RPBE//rev-vdW-DF2 gives the reaction (Cp)* → cyclo[CCHCHCHCH]* + H* on Si-terminated C49-TiSi2(021) (axes a < c < b) (remark: not checked against measurements) a ΔE_rxn (species adsorbed separately) of 0.19 eV.
optB88-vdW//r2SCAN+rVV10 gives the reaction HfCl4 → HfCl3* + Cl* at a full inhibitor layer of aniline (bound by aniline + OH* → C6H6N* + H2O; 4.2 per nm²), less one molecule per cell, on Cu2O(100) slab with 5.6 bridge-bonded OH per nm² (native Cu oxide model) (A = 1.43 nm² per cell) (remark: not checked against measurements) a reaction energy from the separated reactants to the adsorbed products of -1.81 eV.
RPBE//rev-vdW-DF2 predicts that the reaction BHCl2* → BCl2* + H* on Mo(111) (remark: not checked against measurements) has a ΔE_rxn (species adsorbed separately) of 0.35 eV.
r2SCAN+rVV10 gives the reaction C8H17S* → C8H16 + SH* at a full inhibitor layer of 1-octanethiol (bound by OctSH → C8H17S* + ½ H2; 6.1 per nm²) on clean (111) surface of copper (A = 1.48 nm² per cell) (remark: this method missed its lab check on layers' densities and losses) a ΔE_rxn to the separated products of 2.15 eV.
RPBE//rev-vdW-DF2 gives the dissociation step *Co(CO)3(NO) → *Co(CO)3 + *NO on the (110) facet of CoAl terminated by both Al and Co (remark: this method puts whole depositions too far uphill) a ΔE_rxn (species adsorbed separately) of -1.07 eV.
rev-vdW-DF2 predicts that the elementary step Ir(CH3C(O)CC(CH3)O)(ads) → Ir(ads) + CH3C(O)CC(CH3)O(ads) on the Ir(211) surface (remark: this method puts whole depositions too far uphill) has a ΔE_rxn (species adsorbed separately) of -0.19 eV.
rev-vdW-DF2 on r2SCAN+rVV10 geometries predicts that the reaction Si-H + H2 → Si-H + H2 of one molecule with one Si-H bond in Si40C44H60 model of a-SiC:H at 42 at% H (at one Si–H bond of length 1.49 Å chosen for a low saddle-point energy, with nearest neighbours 1 H and 3 C for the attacked atom and 1 Si for the leaving atom) (remark: the same calculation in r2SCAN+rVV10 missed its lab check on reaction energies; the glass is a bond-switching model; an exchange, so it measures only a rearrangement of the glass) has an E_products − E_reactants (free molecule and empty glass as reactants, byproduct removed to the gas phase) of 0.00 eV.
RPBE//rev-vdW-DF2 predicts that the reaction CoCl2* + Si(CH3)3* → CoCl* + SiCl(CH3)3* on Co(0001) (remark: this method puts whole depositions too far uphill) has a ΔE_rxn (species adsorbed separately) of 0.07 eV.
r2SCAN+rVV10 predicts that the reaction Ru(tmm)(CO)3 → Ru(tmm)(CO)2* + CO (Ru(tmm)(CO)3 = tricarbonyl(trimethylenemethane)ruthenium) at a full inhibitor layer of HCOOH (bound by HCOOH + NH2* → CHO2* + NH3; 4.3 per nm²), less one molecule per cell, on amorphous Si3N4 with 4.3×10¹⁴ cm⁻² NH2 and 4.3×10¹⁴ cm⁻² NH (A = 1.16 nm² per cell) (remark: not checked against measurements; its edge-sharing tetrahedra may be unusually reactive; one patch of a glass that a learned potential made; the slab has a lower form) has a reaction energy from the separated reactants to the adsorbed products of 0.59 eV.
optB88-vdW//rev-vdW-DF2 gives MoO2Cl2* → MoOCl2* + O* on the Si-terminated Mo3Si(110) surface (remark: this method puts whole depositions too far uphill) a ΔE_rxn (species adsorbed separately) of 0.02 eV.
RPBE//rev-vdW-DF2 predicts that the elementary step *PO → *O + *P on the Al/Ir-terminated (110) surface of IrAl (remark: not checked against measurements) has a ΔE_rxn (species adsorbed separately) of 0.11 eV.
RPBE//rev-vdW-DF2 gives the elementary step SiI3N(C(CH3)(NCH3))(CH3)* → SiI3* + Me-amd* on the silicon-terminated (111) surface of NiSi2 (Me-amd: N,N'-dimethylacetamidinate) (remark: not checked against measurements; a lower, chelated state may have been missed) a ΔE_rxn (species adsorbed separately) of -1.58 eV.
r2SCAN+rVV10//rev-vdW-DF2 gives the reaction AlH(CH3)Cl* → AlHCl* + CH3* on Al-terminated θ-CuAl2(001) (remark: this method puts whole depositions too far uphill) a ΔE_rxn (species adsorbed separately) of 0.38 eV.
RPBE//rev-vdW-DF2 predicts that CH3(ads) → CH2(ads) + H(ads) on the Pt(111) surface (remark: not checked against measurements) has a ΔE_rxn (species adsorbed separately) of 0.28 eV.
ωB97M-V//r2SCAN+rVV10 gives the reaction O-H* + Ru(cymene)(chd) → O-Ru(cymene)(chd·H)* (Ru(cymene)(chd) = (1,3-cyclohexadiene)(p-cymene)ruthenium) at a full inhibitor layer of bis(dimethylamino)dimethylsilane (bound by SiMe2(NMe2)2 + H* → SiC4H12N* + C2H7N; 0.7 per nm²) on methylated amorphous SiO2 as a model for SiOCH, with 2.8 Si–CH3 nm⁻² and 1.4 OH nm⁻² (A = 1.45 nm² per cell) (remark: not checked against measurements; one patch of a glass that a learned potential made; the slab may have a lower form) a reaction energy from the separated reactants to the adsorbed products of -0.63 eV.
rev-vdW-DF2 predicts that the reaction TaCl5* → TaCl4* + Cl* on Si-terminated TaSi2(10-12) (remark: this method puts whole depositions too far uphill) has a ΔE_rxn (species adsorbed separately) of -0.42 eV.
rev-vdW-DF2 predicts that the surface step Ru(CH2C(CH)CH2)(CO)3* → Ru(CO)3* + CH2C(CH)CH2* on the Ru(0001) surface (remark: this method puts whole depositions too far uphill; a ligand is bound by another atom than usual) has a ΔE_rxn (species adsorbed separately) of -0.03 eV.
optB88-vdW//rev-vdW-DF2 gives the surface reaction C2H5_ads → CH3_ads + CH2_ads on Al3Ta(110), Al termination (remark: not checked against measurements) a ΔE_rxn (species adsorbed separately) of 0.12 eV.
rev-vdW-DF2//r2SCAN+rVV10 gives the etch step (*Si)2(*SiCl)SiCl + Br2(g) → (*Si)2SiBrCl + *SiBrCl (Br2 breaking the Si-Si dimer bond) on Si(100)-(2×1):Cl with one Cl per dimer atom (simulation cell of 1.18 nm²) (remark: not checked against measurements; a ligand bridges two atoms, which the equation doesn't show) an energy of reaction (infinitely separated reactants to product) of -0.62 eV.
optB88-vdW//rev-vdW-DF2 gives the dissociation step *CH2CHCH2 → *CH2CH + *CH2 on the (100) facet of CoSi terminated by both Co and Si (remark: not checked against measurements) a ΔE_rxn (species adsorbed separately) of 0.40 eV.
rev-vdW-DF2 gives the reaction cyclo[C(CH2CH3)(SiCl)CHCHCHCH]* → cyclo[C(CH2CH3)(Si)CHCHCHCH]* + Cl* on Ni-terminated δ-Ni2Si(100) (axes b < a < c) (remark: not checked against measurements) a ΔE_rxn (species adsorbed separately) of -0.54 eV.
r2SCAN+rVV10//rev-vdW-DF2 gives the reaction TiCp(NH)* → Ti(NH)* + (Cp)* on N/Ti-terminated TiN(100) (remark: this method puts whole depositions too far uphill) a ΔE_rxn (species adsorbed separately) of 2.13 eV.
r2SCAN on r2SCAN+rVV10 geometries gives the reaction Si-O + NH3 → Si-NH2 + H-O of one molecule with one Si-O bond in methyl-terminated OSG (SiCOH) with Me/Si ≈ 0.33 (Si30C10O55H30 cell) (for one representative 1.62 Å Si–O bond, attacked Si coordinated by 4 O, leaving O by 2 Si, Si–O–Si angle 137°) (remark: the same calculation in r2SCAN+rVV10 missed its lab check on reaction energies; the glass is a bond-switching model) an overall reaction energy from the free gas molecule and guest-free glass to the product (negative if downhill) of 1.40 eV.
optB88-vdW//rev-vdW-DF2 predicts that SiF(CH3)3(ads) → Si(CH3)3(ads) + F(ads) on the W(110) surface (remark: not checked against measurements) has a ΔE_rxn (species adsorbed separately) of -0.29 eV.
rev-vdW-DF2 on r2SCAN+rVV10 geometries gives the reaction Si-CH3 + HCl → Si-Cl + CH4 of one molecule with one Si-CH3 bond in low-k organosilicate glass (SiCOH) with a 2:3 CH3:Si ratio (Si27C18O45H54 supercell) (at a typical Si–C linkage of 1.85 Å, target Si bonded to 3 O and 1 C, leaving C to 3 H and 1 Si, with Si–C–X angles of 108°, 112° and 113°) (remark: the same calculation in r2SCAN+rVV10 missed its lab check on reaction energies; the glass is a bond-switching model) an E_products − E_reactants (free molecule and empty glass as reactants, byproduct removed to the gas phase) of -1.00 eV.
HSE06-D3(BJ)//r2SCAN+rVV10 predicts that the ligand transfer F* + Hacac → acac* + HF, which hands acac to a top Hf atom (originally bonded to 5 F and 1 O) on am-HfO2 with 6.7 F per nm² of surface (surface area of 1.19 nm² per cell) (remark: not checked against measurements; one patch of a glass that a learned potential made; the product has a lower form; the surface is metastable, as it has a lower form) has an energy change of reaction, separated reactants to products after desorption of 0.22 eV and an E_des(product) of 0.95 eV.
rev-vdW-DF2 gives SiCl2I2* → SiClI2* + Cl* on the Si-terminated CoSi2(111) surface (remark: not checked against measurements) a ΔE_rxn (species adsorbed separately) of -0.97 eV.
optB88-vdW//rev-vdW-DF2 predicts that Al(CH3CH(CH2)CH3)2* → Al(CH3CH(CH2)CH3)* + CH3CH(CH2)CH3* on the Al/Rh-terminated RhAl(110) surface (remark: this method puts whole depositions too far uphill) has a ΔE_rxn (species adsorbed separately) of 0.12 eV.
rev-vdW-DF2 gives the reaction Al(CH3)3* → Al(CH3)2* + CH3* on Al/Sc-terminated Al3Sc(111) (remark: this method puts whole depositions too far uphill) a ΔE_rxn (species adsorbed separately) of -0.35 eV.
r2SCAN+rVV10//rev-vdW-DF2 gives Rh(CH2CHCH2)* dissociation into Rh* and CH2CHCH2* on O-precovered Rh(111) (11.9 O/nm²) (in-plane cell area 1.01 nm²) (remark: this method puts whole depositions too far uphill; the layer rearranges into a higher form than its reference, and a lower one may exist; the slab's lower magnetic state isn't used) a ΔE_rxn (species adsorbed separately) of 0.70 eV.
r2SCAN+rVV10//rev-vdW-DF2 predicts that bond scission in Ta(CH3O)3(NH)* to give Ta(CH3O)3* and NH* on the N-terminated ε-TaN(10-11) slab (remark: this method puts whole depositions too far uphill) has a ΔE_rxn (species adsorbed separately) of 0.02 eV.
ωB97M-V//r2SCAN+rVV10 with a CCSD(T) cluster correction predicts that the reaction SiH2* → Si* + H2(g) (elimination from an adsorbed fragment; the group's H leaves with one of its own H atoms) bridging neighbouring atoms of two dimers in one row (Ge and Ge) on germanium monolayer on silicon (001)-(2×1), hydrogen-passivated away from the reaction site (A = 2.36 nm² per surface cell) (remark: not checked against measurements) has a ΔE_rxn (separated products) of 1.32 eV, a reaction energy with products still adsorbed of 1.30 eV and an energy required to desorb the gaseous product of 0.02 eV.